formula; space group; system; theory; V/N [Å^3/atom]
W₃CrO₁₂; Cm, No. 8; at 5 GPa; GGA-PBEsol; 13.2